Computed values

monoclinic Ba5Nb2O9(O2) [C2/c, No. 15] was studied in DFT (r2SCAN), where its bulk modulus equals 83 GPa.